Simulation summary

the aqueous cleavage of the Si-N bond of SiF3-NHSi(OH)3 (a cluster model of silicon nitride) by OH⁻, 3 further explicit waters, etchant at 1 mol/L, associative path by LC-ωPBE-D3(BJ)/SMD//B3LYP-D4 (remark: this method missed its lab check) -> G(INT3, adduct) − G(separated reactants) at 25 °C -82.1 kJ/mol, ΔG‡ of TS4 (Si–N bond scission) measured from the separated reactants at 25 °C -63.0 kJ/mol, G(product complex) − G(separated reactants) at 25 °C -103.7 kJ/mol
HF₂⁻-mediated Ge–Si bond scission in the SiGe model cluster Ge(OH)₂F-SiH₃ in water, 3 added explicit waters, c(etchant) = 1 mol/L, along the associative path by ωB97M-V/C-PCM//B3LYP-D4 (remark: this method missed its lab check) -> free energy of the third intermediate, with the bond cleaved and a new group attached to the centre, with respect to the isolated reactants at 25 °C 132.2 kJ/mol, Gibbs free energy of the fourth transition state (2 H transfers) relative to the separated reactants at 25 °C 142.0 kJ/mol, G(product complex) − G(separated reactants) at 25 °C -35.4 kJ/mol
the aqueous cleavage of the Si-O bond of Si(OH)2F-OSi(OH)3 (a cluster model of SiO2) by NH3, 3 further explicit waters, etchant at 1 mol/L, associative path by ωB97M-V/C-PCM//B3LYP-D4 (remark: this method missed its lab check) -> G(INT3, adduct) − G(separated reactants) at 25 °C 74.1 kJ/mol, ΔG‡ of TS4 (Si–O bond scission) measured from the separated reactants at 25 °C 81.3 kJ/mol, G(product complex) − G(separated reactants) at 25 °C 28.9 kJ/mol
aqueous cleavage of the Hf-O bond of Hf(OH)3-OZr(OH)3 (a cluster model of doped or mixed HfO2) by H3PO4, 3 additional explicit water molecules, 1 M etchant, pathway in which the metal first binds the incoming group by PBE0-D3(BJ)/SMD//B3LYP-D4 (remark: this method missed its lab check; includes the metal's uptake of water; the metal may hold too few waters; forms with a further bridge, which can be much lower, were left out) -> third-intermediate free energy relative to infinitely separated reactants (non-water ligand added to the metal, bond still intact, T = 25 °C) -118.2 kJ/mol, Gibbs energy of the fourth intermediate relative to the separated reactants (with the bond whole and a new group other than water on the metal, 25 °C) -78.8 kJ/mol, G(product complex) − G(separated reactants) at 25 °C -53.0 kJ/mol
silicon nitride wet-etch step in which aqueous H₃O⁺ breaks the Si-N bond of the model cluster Si(NH₂)₃-N(SiH₃)₂ by acid hydrolysis, 3 added explicit waters, c(etchant) = 1 mol/L, along the associative path by ωB97M-V/SMD//B3LYP-D4 (remark: this method missed its lab check) -> G(INT3, adduct) − G(separated reactants) at 25 °C -96.1 kJ/mol, ΔG_IM4 relative to the sum of the isolated reactants (adduct, T = 25 °C) -20.4 kJ/mol, free energy of the fifth transition state (hydrogen transfer) with respect to the isolated reactants at 25 °C -15.9 kJ/mol, ΔG of the fifth intermediate (adduct) vs. separated reactants at 25 °C -32.3 kJ/mol, ΔG(isolated reactants → TS6) at 25 °C with the Si-N bond breaking in TS6 -27.4 kJ/mol, G(product complex) − G(separated reactants) at 25 °C -103.6 kJ/mol
aqueous-phase silicon–nitrogen bond scission by two HF in silicon nitride modeled as the Si(NH₂)₃-N(SiH₃)₂ cluster, 1 M pre-complexed etchant, +3 explicit H2O, associative route by r2SCAN-D4/SMD//B3LYP-D4 (remark: this method missed its lab check) -> G(INT3, adduct) − G(separated reactants) at 25 °C -106.1 kJ/mol, Gibbs free energy of the fourth transition state (2 H transfers) relative to the separated reactants at 25 °C -35.4 kJ/mol, ΔG_IM4 relative to the sum of the isolated reactants (adduct, T = 25 °C) -40.6 kJ/mol, free-energy difference at 25 °C (fifth transition state, with Si–N cleavage, minus separated reactants) -35.0 kJ/mol, G(product complex) − G(separated reactants) at 25 °C -118.2 kJ/mol
aqueous etch step in which HF and H₃O⁺ together break the Si-O bond of the Ga-silicate cluster Si(OH)₃-OGa(OH)₂(H₂O), 1 M pre-complexed etchant, +3 explicit H2O, associative route by ωB97M-V/C-PCM//B3LYP-D4 (remark: this method missed its lab check; includes the metal's uptake of water; the metal may hold too few waters; forms with a further bridge, which can be much lower, were left out) -> G(INT3, adduct) − G(separated reactants) at 25 °C -0.8 kJ/mol, ΔG_IM4 relative to the sum of the isolated reactants (adduct, T = 25 °C) -13.1 kJ/mol, free-energy difference at 25 °C (fifth transition state, with Si–O cleavage, minus separated reactants) 1.5 kJ/mol, G(product complex) − G(separated reactants) at 25 °C -23.1 kJ/mol
aqueous reaction of OH⁻ with the borosilicate glass model cluster SiF₃-OB(OH)₃⁻ to break the Si-O bond, 3 added explicit waters, c(etchant) = 1 mol/L, along the associative path by PBE0-D3(BJ)/SMD//B3LYP-D4 (remark: this method missed its lab check; continuum solvation is poor at so high a charge) -> G(INT3, adduct) − G(separated reactants) at 25 °C -10.9 kJ/mol, ΔG‡ of TS4 (Si–O bond scission) measured from the separated reactants at 25 °C 3.4 kJ/mol, G(product complex) − G(separated reactants) at 25 °C -40.8 kJ/mol